monoclinic HfO2 (space group P21/c), Al on Hf's site next to Lu on Hf's site, charge -1, spin 1/2, about C1 symmetry, nucleus: Hf with 7 O at 2.03 to 2.28 Å, 3.72 Å from the atom with the most spin by r2SCAN on HSE06 geometries (remark: this charge is never the stable one; the isotropic part lacks core polarization) -> isotropic hyperfine coupling constant of ¹⁷⁷Hf -5.69 MHz, dipolar ¹⁷⁷Hf hyperfine coupling constant T (A∥ = a<sub>iso</sub> + 2T) 0.99 MHz